DFT results

r2SCAN+rVV10 gives the reaction MoOCl4 → MoOCl3* + Cl* on clean Co(0001) (surface cell area 0.84 nm²) (remark: its electronic state is in doubt) a Bader charge on the reacting Co atom in the transition state of -0.08 e, a Bader charge on the reacting Mo atom in the transition state of 1.53 e and a Bader charge on the reacting Cl atom in the transition state of -0.57 e. r2SCAN+rVV10 gives the reaction HfCp(OMe)3 → Hf(C5H5)(OMe)2* + OMe* (HfCp(OMe)3 = (cyclopentadienyl)trimethoxohafnium) on wurtzite-type CoO(0001) surface with a bridging OH coverage of 5.7 nm⁻² (model of the native oxide of Co) (surface cell area 1.40 nm²) (remark: other bonds change too; the saddle may be that of another motion) a Bader charge on the reacting Co atom in the transition state of 1.28 e and a Bader charge on the reacting Hf atom in the transition state of 2.47 e.